Calculated properties

According to HSE06 hybrid DFT, a neutral Al-on-Rh antisite defect (site 3 of 5) in AlCuRh₁₄ (P4/mmm) (32-atom supercell) has a density of states within about 0.4 eV of the Fermi energy of 0.760 states/eV per atom.

According to r2SCAN meta-GGA, Zn substituting for Zr in rock-salt ZrC (Fm-3m) (1 in 16) has a density of states within about 0.4 eV of the Fermi energy of 0.237 states/eV per atom.

At the HSEsol level, NiRhScZn (F-43m) shows a density of states within about 0.4 eV of the Fermi energy of 0.369 states/eV per atom.

At the r2SCAN+rVV10 level, In at the Ga position (9-fold site) in Ga₅Mn (I4/mcm) (1-in-20 replacement) shows a density of states within about 0.4 eV of the Fermi energy of 0.438 states/eV per atom, a spin polarisation in the vicinity of the Fermi level of -45.71 %, a total spin moment ms of the cell of 10.79 μ_B and a maximum site-projected spin moment of 2.914 μ_B.